Computed values

Q: What does vdW-DF-C09 give for zinc-blende CdSe (space group F-43m)?
A: The energy relative to the wurtzite structure is -2.12 meV/atom.